Calculated properties

ScZr2O5Br (space group Pmmn), treated as non-magnetic | r2SCAN+D4 | calculated band gap: 3.8 eV
K4LiNb3O10 (space group Cm) | hybrid DFT (HSE06) | calculated band gap: 4.4 eV
NaCuTiS3 (space group Cmcm) | hybrid DFT (HSE06) | calculated band gap: 0.5 eV
fluorite-type HgF2 | hybrid DFT (HSE06) | calculated band gap: 2.9 eV
K2TlAsS3 (space group P213) | r2SCAN+rVV10 | calculated band gap: 2.2 eV
pyrochlore Hg2Ta2O7 | hybrid DFT (HSE06) | calculated band gap: 2.1 eV [experiment: band gap = 1.8 eV (n-type electrode)]
NaAsTe2 (space group R-3m) | hybrid DFT (HSE06) | calculated band gap: 1.2 eV
In2MoS2 (space group P3m1) | r2SCAN+rVV10 | calculated band gap: 0.0 eV